Computed values

CuGa2Te4, (101)-oriented film, thickness ≈ 10 Å, indices referred to the ordered cell, Se substituted for the outermost Te by v2-sregTM => density of electronic states g(E) within roughly 0.2 eV on either side of the Fermi level 0.588 states/eV per atom
Ti3TaRu2 [P4/mmm], (110) surface, slab thickness = 6.5 Å by PBEsol => density of electronic states g(E) within roughly 0.2 eV on either side of the Fermi level 0.863 states/eV per atom
Ca3Co4Ga2 [C2/m], (010) surface, slab thickness = 8.2 Å by r²SCAN => density of electronic states g(E) within roughly 0.2 eV on either side of the Fermi level 0.555 states/eV per atom, spin polarization near the Fermi level -12.22 %, maximum spin magnetic moment on a single atom 1.559 μB
Ba2MgAu [P4/mmm], (110) surface, 8.5 Å film by r²SCAN => density of electronic states g(E) within roughly 0.2 eV on either side of the Fermi level 1.127 states/eV per atom
SrMg2PtGa [I4mm] by r2SCAN+SOC => density of electronic states g(E) within roughly 0.2 eV on either side of the Fermi level 0.502 states/eV per atom
BaZn2Sb2 [P4/nmm], (100) surface, slab thickness = 12.6 Å by HSE06 (remark: doubtful) => density of electronic states g(E) within roughly 0.2 eV on either side of the Fermi level 0.292 states/eV per atom
Nb5S4 [I4/m], (101) surface, slab thickness = 12.5 Å by MS-B86bl => density of electronic states g(E) within roughly 0.2 eV on either side of the Fermi level 0.546 states/eV per atom
CaAg2Ga [R-3m], (10-10) surface, slab thickness = 7.8 Å by LDA => density of electronic states g(E) within roughly 0.2 eV on either side of the Fermi level 0.570 states/eV per atom
SrCuRhSb2 [P4/nmm] by PBEsol => density of electronic states g(E) within roughly 0.2 eV on either side of the Fermi level 0.432 states/eV per atom
La3FeC3 [Cmcm], (100) surface, slab thickness = 8.6 Å by HSE06 => density of electronic states g(E) within roughly 0.2 eV on either side of the Fermi level 0.276 states/eV per atom, spin polarization near the Fermi level 62.72 %, maximum spin magnetic moment on a single atom 1.843 μB
Mg3PtAu2 [P4/mmm], (110) surface, slab thickness = 9.0 Å by PBEsol (remark: doubtful) => density of electronic states g(E) within roughly 0.2 eV on either side of the Fermi level 0.404 states/eV per atom
TaCo [Cmcm], (010) surface, slab thickness = 8.3 Å by r2SCAN+rVV10 => density of electronic states g(E) within roughly 0.2 eV on either side of the Fermi level 1.050 states/eV per atom
Ta3NbV [C2/m] by HSE06 => density of electronic states g(E) within roughly 0.2 eV on either side of the Fermi level 1.144 states/eV per atom
Hf3CuC [Cmcm] by PBEsol => density of electronic states g(E) within roughly 0.2 eV on either side of the Fermi level 0.474 states/eV per atom, G_VRH 83.36 GPa, Hill-averaged Young's modulus 212.8 GPa, Poisson's ratio (Voigt–Reuss–Hill average) 0.276, v_L (polycrystal) 4.616 km/s, polycrystalline shear wave velocity 2.566 km/s
TaCo4Al5 [P4/mmm] by vdW-DF-cx => density of electronic states g(E) within roughly 0.2 eV on either side of the Fermi level 0.490 states/eV per atom
TiV2Ru [F-43m] by HSE06 => density of electronic states g(E) within roughly 0.2 eV on either side of the Fermi level 0.936 states/eV per atom, average Fermi velocity 4.521 10⁵ m/s
Sc5Co4Cu [P4/mmm], (110) surface, slab thickness = 4.3 Å by PBEsol => density of electronic states g(E) within roughly 0.2 eV on either side of the Fermi level 1.067 states/eV per atom
TiNb4 [C2/m], (100) surface, slab thickness = 20.2 Å by r²SCAN => density of electronic states g(E) within roughly 0.2 eV on either side of the Fermi level 1.306 states/eV per atom
SrPtGa3 [Cmcm], (100) surface, slab thickness = 9.4 Å by rev-vdW-DF2 (remark: doubtful) => density of electronic states g(E) within roughly 0.2 eV on either side of the Fermi level 0.390 states/eV per atom
YPdAs, (100)-oriented film, thickness ≈ 14 Å, indices referred to the ordered cell, Sc substituted for the outermost Y by vdW-DF3-opt2 => density of electronic states g(E) within roughly 0.2 eV on either side of the Fermi level 0.286 states/eV per atom
ZrCuGa [Pnma], (010) surface, slab thickness = 6.2 Å by r²SCAN => density of electronic states g(E) within roughly 0.2 eV on either side of the Fermi level 0.878 states/eV per atom
Pt8Sn [I4/mmm], (110) surface, slab thickness = 11.8 Å by r2SCAN+D3(BJ)+SOC => density of electronic states g(E) within roughly 0.2 eV on either side of the Fermi level 1.027 states/eV per atom
Zr2CrZn [P4/mmm] by BEEF-vdW => density of electronic states g(E) within roughly 0.2 eV on either side of the Fermi level 1.110 states/eV per atom, average Fermi velocity 2.836 10⁵ m/s
HfFeRhAl [F-43m], (110) surface, slab thickness = 4.3 Å by r²SCAN => density of electronic states g(E) within roughly 0.2 eV on either side of the Fermi level 0.691 states/eV per atom, spin polarization near the Fermi level -45.66 %, maximum spin magnetic moment on a single atom 2.262 μB
VSnS4 [Imma], (110) surface, 9.8 Å film by HSEsol => density of electronic states g(E) within roughly 0.2 eV on either side of the Fermi level 0.097 states/eV per atom, maximum spin magnetic moment on a single atom 1.449 μB
ZrTi2Mn [P4/mmm] by HSE06 => density of electronic states g(E) within roughly 0.2 eV on either side of the Fermi level 0.758 states/eV per atom, average Fermi velocity 3.145 10⁵ m/s
TaIr3 [R-3m], (0001) surface, slab thickness = 17.8 Å by rev-vdW-DF2 => density of electronic states g(E) within roughly 0.2 eV on either side of the Fermi level 0.566 states/eV per atom
Cr2Mn3Al [P4/mmm] by r²SCAN => density of electronic states g(E) within roughly 0.2 eV on either side of the Fermi level 0.492 states/eV per atom, G_VRH 150.5 GPa, Hill-averaged Young's modulus 376.4 GPa, elastic stiffness constant C11 485.5 GPa, elastic stiffness constant C12 144.6 GPa, elastic stiffness constant C13 141.4 GPa
HfZrNb2Sn2 [I4mm], (100) surface, 6.0 Å film by BLYP => density of electronic states g(E) within roughly 0.2 eV on either side of the Fermi level 1.300 states/eV per atom
LaGa3Al [I4mm] by HSEsol => density of electronic states g(E) within roughly 0.2 eV on either side of the Fermi level 0.299 states/eV per atom
TiAuAl [P63/mmc] by r2SCAN+D3(BJ)+SOC => density of electronic states g(E) within roughly 0.2 eV on either side of the Fermi level 0.851 states/eV per atom
VPt3Zn2 [P4/mmm], (101) surface, slab thickness = 10.7 Å by PBEsol => density of electronic states g(E) within roughly 0.2 eV on either side of the Fermi level 0.588 states/eV per atom